Q: What does HSE06 ΔSCF on r²SCAN+rVV10 geometries give for a surface N atom (bonded to 2 H and Si, and to Zr of the adsorbate; 0.1 Å above the adsorbate-free surface's top heavy atom; one of 2 alike) beside intact adsorbed ZrCl4 on Si(100)-(2×1), with one NH2 and one H on each dimer, and every NH2 on the same side of the row (coverage 0.85 per nm²) (remark: its lab check passed, but had no case like this)?
A: The N 1s core-electron binding energy (CEBE) from the adsorbate-free substrate's vacuum level on a scale anchored to one measured line is 403.07 eV.

Task: estimate the PBEsol ΔSCF on r²SCAN+rVV10 geometries result for an N atom (in C10H24N3W; bonded to C and W; one of 2 alike) of the adsorbed product of the step O-H* + W(NtBu)2(NMe2)2 → O-W(NtBu)2(NMe2)* + HNMe2 on α-cristobalite SiO₂(101) surface with 4.9 single silanol groups per nm² (surface coverage 0.61 nm⁻²) (remark: its lab check passed, but had no case like this; the product may have lower forms).
Answer: N 1s core-electron binding energy (CEBE) from the adsorbate-free substrate's vacuum level on a scale anchored to one measured line 402.81 eV

Task: estimate the PBEsol ΔSCF on r²SCAN+rVV10 geometries result for a surface N atom (bonded to N and 2 Si; 0.9 Å below the adsorbate-free surface's top heavy atom) beside adsorbed atomic O on bare (0001) β-Si₃N₄ (surface coverage 0.67 nm⁻²) (remark: its lab check passed, but had no case like this; the surface is metastable, as it has a lower form; a bond of the surface opens).
Answer: N 1s core-electron binding energy (CEBE) from the adsorbate-free substrate's vacuum level on a scale anchored to one measured line 404.17 eV and ΔBE(N 1s) vs. the substrate peak 1.36 eV

Q: What does r²SCAN ΔSCF on r²SCAN+rVV10 geometries give for an N atom (bonded to 2 N, and to Ir of the surface) of intact adsorbed benzotriazole on Ir(111) surface with a 1/4 ML (2×2) oxygen overlayer in fcc hollow sites (surface coverage 0.98 nm⁻²) (remark: its lab check passed, but had no case like this)?
A: The N 1s core-level binding energy relative to EF (calibrated against one experimental peak) is 400.74 eV.

Task: estimate the r²SCAN ΔSCF on r²SCAN+rVV10 geometries result for an N atom (in C8H25HfN4; bonded to 2 C and Hf, and to Hf of the surface) of reacted Hf(NMe2)4 (turned into C8H25HfN4 (with H from the slab, on Hf and O)) on hydroxylated monoclinic HfO₂(001) surface (7.6 bridging OH/nm²) (surface coverage 0.95 nm⁻²) (remark: its lab check passed, but had no case like this; other products may be lower).
Answer: N 1s core-electron binding energy (CEBE) from the adsorbate-free substrate's vacuum level on a scale anchored to one measured line 402.88 eV

Q: What does RPBE ΔSCF on r²SCAN+rVV10 geometries give for an N atom (in C6H18N3Si; bonded to 2 C and Si; one of 3 alike) of reacted SiH(NMe2)3 (split into C6H18N3Si (on O) and H (on Ru)) on Ru(0001)-p(2×2)-O (θ = 1/4, hcp sites) (surface coverage 0.99 nm⁻²) (remark: its lab check passed, but had no case like this; other products may be lower; the hole is probably overscreened in this small cell)?
A: The N 1s core-level binding energy relative to EF (calibrated against one experimental peak) is 398.93 eV.

Task: estimate the r²SCAN ΔSCF on r²SCAN+rVV10 geometries result for a surface N atom (bonded to H and 3 Al; level with the adsorbate-free surface's top heavy atom) beside reacted EtSH (split into C2H5S (on Al) and H (on N)) on bare AlN(10-10) (coverage 1.08 per nm²) (remark: its lab check passed, but had no case like this; other products may be lower).
Answer: N 1s core-electron binding energy (CEBE) from the adsorbate-free substrate's vacuum level on a scale anchored to one measured line 402.36 eV, ΔBE(N 1s) vs. the substrate peak 1.26 eV, N 1s initial-state shift vs. the substrate line 0.61 eV and final-state (screening) contribution to the N 1s binding energy shift from the substrate line 0.65 eV

Q: What does r²SCAN ΔSCF on r²SCAN+rVV10 geometries give for an N atom (bonded to 2 C and Si, and to Ga of the surface) of intact adsorbed SiH3(NMe2) on amorphous InGaZnO4 with 6.9 OH per nm² (coverage 0.86 per nm²) (remark: its lab check passed, but had no case like this; one small patch, and a learned potential made the glass; the surface is metastable, as it has a lower form; partly dissociated, with a bond stretched by over 18%)?
A: The N 1s core-electron binding energy (CEBE) from the adsorbate-free substrate's vacuum level on a scale anchored to one measured line is 403.62 eV.

Q: What does RPBE ΔSCF on r²SCAN+rVV10 geometries give for an N atom (bonded to 2 C, and to Ti of the surface) of intact adsorbed imidazole on clean (100) surface of TiN (surface coverage 0.86 nm⁻²) (remark: its lab check passed, but had no case like this; the hole is probably overscreened in this small cell)?
A: The N 1s core-level binding energy relative to EF (calibrated against one experimental peak) is 399.83 eV and the ΔBE(N 1s) vs. the substrate peak is 2.61 eV.

Task: estimate the PBEsol ΔSCF on r²SCAN+rVV10 geometries result for an N atom (bonded to H and 2 Si, and to Mo of the surface) of intact adsorbed SiMe3(NHSiMe3) on bare Mo(110) (coverage 0.89 per nm²) (remark: its lab check passed, but had no case like this).
Answer: N 1s core-level binding energy relative to EF (calibrated against one experimental peak) 398.50 eV

Task: estimate the LAK ΔSCF on r²SCAN geometries result for an N atom (bonded to 5 Ti at 2.07 to 2.25 Å; in the electrode's outer plane) in a stack of amorphous ZrO2 between TiN(001) electrodes with 5.2 more O per nm² (remark: atoms' shifts narrowly missed their lab check; one small model of the interface).
Answer: N 1s core-level binding energy referenced to EF and calibrated against one experimental peak 396.31 eV and N 1s BE shift vs. the electrode-interior average -0.91 eV

Task: estimate the PBEsol ΔSCF on r²SCAN geometries result for an N atom (bonded to 5 Ti at 2.05 to 2.18 Å; 3.4 Å from the defect's centre; in the electrode's outer plane) at Mg on Hf's site (3.1 Å into the amorphous HfO2 from the electrode's outer plane) in a stack of amorphous HfO₂ layer between (001)-oriented TiN electrodes with an additional 5.2 oxygen atoms per square nanometre (remark: atoms' shifts narrowly missed their lab check; one small model of the interface; the stack has a lower, rebuilt form).
Answer: N 1s core-level binding energy referenced to EF and calibrated against one experimental peak 396.57 eV, N 1s CLS vs. the average BE in the defect-free electrode interior -0.93 eV, N 1s ΔBE (initial-state part, ref. mean BE inside the electrode without the defect) -0.85 eV and contribution of final-state effects to the nitrogen 1s XPS shift from the mean peak position inside the electrode of the defect-free system -0.08 eV